DFT results

Calculations on Ga incorporated on the Mo sublattice in Mo2C (Pbcn) with RPBE on r²SCAN geometries (remark: not checked against measurements) yield a defect formation energy of dissolved Ga, chemical potentials fixed by bulk Ga and bulk Mo of 1.80 eV. With r²SCAN+rVV10 on rescaled r²SCAN geometries, we obtain for B bound to the Al vacancy in ScAl (Pm-3m) (B coordination: 8 Sc + 6 Al, vacancy E_f included, B ref.: B2H6 with H2 evolved, Al ref.: pure element) (remark: not checked against measurements) a solution energy E_sol excluding zero-point energy of 1.76 eV and an E_sol incl. r2SCAN ZPE of 1.36 eV. Calculations on P trapped at a vacancy of Ir in IrSi (Pnma) (P next to 5 Ir, one Si atom moved from its own site to a site of Ir, including the vacancy's formation, P taken from PH3 with release of H2, removed Ir referred to the pure element) with r²SCAN+rVV10 on rescaled r²SCAN geometries (remark: not checked against measurements) yield a solution energy E_sol excluding zero-point energy of 1.82 eV and an E_sol incl. r2SCAN ZPE of 1.64 eV. With r2SCAN meta-GGA, we obtain for Br bound to the Si vacancy in Ni2Si (Pnma) (Br adjacent to 10 Ni, relative to the defect-free crystal and gas-phase Br2, pure Si as reservoir for the removed Si) (remark: not checked against measurements) a solution energy E_sol excluding zero-point energy of 4.49 eV and a solution energy E_sol including zero-point energy of 4.51 eV.